Calculated properties

[r²SCAN] Ga-Zn-O in the amorphous phase (Ga:Zn at. ratio 2:1), O atom (bonded to 2 Ga and 1 Zn; 2.99 Å from the defect) at an O vacancy holding one H (charge +1; as H on metal; the missing O was bonded to 2 Ga and 1 Zn; nearest metals Ga at 1.7 Å, Zn at 3.0 Å, Ga at 3.0 Å, Ga at 3.2 Å and Ga at 3.5 Å) (remark: such values missed their lab check; a learned potential made the glass; includes a lasting rearrangement of the glass): ¹⁷O C_Q = 5.92 MHz, quadrupolar asymmetry parameter ηQ = 0.79
[LAK on r2SCAN geometries] In-Zn-O in the amorphous phase (In:Zn at. ratio 1:2), O atom (bonded to 2 In and 2 Zn; to 3 In and 1 Zn without the defect; 2.25 Å from the defect) at an O vacancy holding one H (charge +1; as H on metal; the missing O was bonded to 1 In and 3 Zn; nearest metals Zn at 1.7 Å, Zn at 2.0 Å, Zn at 2.3 Å, In at 2.8 Å and In at 3.1 Å) (remark: such values missed their lab check; a learned potential made the glass; includes a lasting rearrangement of the glass; the sign means little, as η is near 1): ¹⁷O C_Q = -2.12 MHz
[HSE06 on r2SCAN+rVV10 geometries] Cd-substituted wurtzite ZnO (25% cation-site substitution), (0001)-oriented film at 0% biaxial strain, single Zn36Cd12O48 special quasirandom structure, lowest unconstrained polarization-switching path found for 48 formula units (remark: not checked against measurements): ferroelectric switching energy barrier = 50.8 meV per formula unit
[RPBE//rev-vdW-DF2] the reaction CH3CH2OH* → CH3CHOH* + H* on Ru(0001) precovered with 2.9 PF3 per nm², 1.02 nm² cell: activation energy from the adsorbed reactant = 0.85 eV, activation energy of the reverse reaction from the separately adsorbed products = 0.68 eV, transition-state energy relative to that on the clean surface, both referenced to the gas phase = 0.02 eV
[r2SCAN+rVV10] α-cristobalite SiO2(101) slab bearing 4.9 single silanols (≡Si-OH) per square nanometer of surface, band of the O-H stretch of hydrogen-bonded OH2 bonded to Mg (one mode per cell) at the reacting site before the step Mg-O-H* + HfCl4 → Mg-O-HfCl3* + HCl (earlier: MgCp2 binds at O-H and loses Cp as CpH, then H2O replaces the grafted group's Cp with OH, releasing CpH), cell covering 1.6 square nanometres (remark: not checked against measurements; other bonds also changed, which the equation doesn't show): IIR per cell (E ⊥ surface) = 200 km/mol
[r2SCAN+rVV10] 5-atom Ir cluster adsorbed on Si(111) whose top Si atoms each carry one CH3, most stable configuration found, no reaction with the surface (remark: this method missed its lab check; may include a change of the surface itself; an atom lies within the surface; a much lower form counts as reacted only by a slightly stretched bond; includes the cost of raising sunken adatoms to the surface; rests on an intact structure that is metastable against reacting with the surface): −E_form per atom of the adsorbed cluster, relative to isolated adatoms (positive = stable) = -1.77 eV, reaction energy for cluster(N) → cluster(N−1) + isolated adatom, all adsorbed = -0.77 eV
[HSE06 on r2SCAN geometries] Si0.5Ge0.5(100)-(2×1), with one H on each dimer atom, then modified (added HCl: 0.8 per nm²), recoil ejection of H from the surface, kick along the outward normal to the H atom, which has 1 H-Ge bond to the surface and lies 0.41 Å below the highest atom, 1.22 nm² cell at 0 K (remark: not checked against measurements): E_removal (neutral H to infinite separation, unrelaxed) = 3.16 eV
[r²SCAN] diffusion of the N self-interstitial along the (0001) twin boundary in WC-type TaN (remark: not checked against measurements): migration energy along [11-20] = 2.21 eV, migration energy along [-1100] = 2.21 eV, lowest-direction migration energy relative to bulk = -0.49 eV, migration barrier in the easiest direction minus the bulk's, plus the segregation energy = -0.35 eV
[r2SCAN+rVV10] Ta(NMe2)5 adsorbed on hydroxylated wurtzite ZnO(10-10), with 3.0 terminal OH, 3.0 bridging OH and 3.0 H2O per nm², coverage 0.75 per nm², reacted: TaC10H31N5 (with H from the surface, on O) (remark: not checked against measurements; other products may be lower): ΔE_ads, reactive, from the gas phase (exothermic < 0) = -2.12 eV
[r²SCAN] ordered Hf0.5Zr0.5O2 (space group Pc, monoclinic), H interstitial neighboring W incorporated on the Hf sublattice, net spin moment: 1 μB for charge 0, 2 μB for charge -1, metastable defect configuration for charge -1 (remark: the host also self-traps holes; such energies were too low in their lab check): photon energy of vertical emission on hole capture at charge -1, if radiative = 2.15 eV
[LDA] Pca2₁ HfO2 with Al on 9.38% and V on 9.38% of the cation sites, fully relaxed, single Hf26Al3V3O64 SQS (remark: not checked against measurements): a-axis lattice parameter = 5.183 angstrom, cell parameter b = 4.910 angstrom, unit-cell edge c = 4.957 angstrom
[LDA] Pca2₁ HfO2 with Al on 12.5% and W on 6.25% of the cation sites, fully relaxed, single Hf26Al4W2O64 SQS (remark: not checked against measurements): direction-averaged optical permittivity = 5.22